With rev-vdW-DF2, we obtain for splitting of Co(PF3)2* into Co(PF3)* + PF3* on the mixed aluminum/cobalt-terminated CoAl(110) surface (remark: an earlier saddle may be higher; the saddle is mainly another motion than the bond's breaking) a Co-F bond length in the transition state (breaking bond) of 2.16 Å, a rigid-slab imaginary frequency at the first-order saddle point, given as a positive number of 77 1/cm, a net charge on the adsorbate at the saddle point (Bader partitioning) of -0.76 e and a zero-point energy contribution to the forward activation barrier of -0.04 eV.